{"compound": "the reaction CH3C* → CH3* + C* on Si-terminated NbSi2(10-12)", "method": "harmonic transition-state theory on RPBE//rev-vdW-DF2", "remark": "the surface itself rearranges", "base-10 logarithm of the forward reaction rate constant in s⁻¹ at 200 °C": -9.2, "base-10 logarithm of the forward reaction rate constant in s⁻¹ at 300 °C": -5.3, "base-10 logarithm of the forward reaction rate constant in s⁻¹ at 400 °C": -2.5, "log10(k_rev/s⁻¹) at 300 °C, per site at unit coverages": -1.9}
{"compound": "amorphous Ta2O5 with one added Zn atom", "system": "charge state +2, averaged over cells", "method": "r²SCAN", "remark": "a learned potential made the glass", "Zn Bader charge, initial configuration of migration [e]": 1.41, "total magnetic moment in the initial state of migration [μ_B]": 0, "distance between Zn and the closest neighboring atom in the initial configuration for migration [Å]": 1.94, "network deformation energy of the glass in the initial configuration of the diffusion hop [eV]": 1.90}
{"compound": "splitting of Ge(OH)3-OH at its Ge-O bond by HF2⁻ dissolved in water", "system": "associative attack at 1 molar etchant, with 3 more water molecules included explicitly", "method": "B3LYP-D4/C-PCM", "remark": "this method missed its lab check", "increase in Gibbs energy at 25 °C across the pair of points setting the barrier in ωB97M-V [kJ/mol]": 26.4}
{"compound": "an O vacancy near the interface of amorphous Al2O3 on β-Ga2O3(-201)", "system": "1.1 Å into the β-Ga2O3 from interface 1", "method": "r²SCAN", "remark": "one site in one model; a metastable level in HSE06; the same calculation in HSE06 missed its lab check", "(+2/+1) trap energy level above the β-Ga2O3 valence band (ET − EV) [eV]": 1.73, "(+1/0) trap energy level above the β-Ga2O3 valence band (ET − EV) [eV]": 1.14}